First-principles data

At the DFT (PBE) level, antiperovskite Mn3AlN in Pm-3m, no. 221 shows a mean density of states in a window of roughly ±0.2 eV centred on EF of 0.667 states/eV per atom, a spin polarisation near the Fermi level of -25.96 % and a largest atomic spin magnetic moment of 0.997 Bohr magnetons.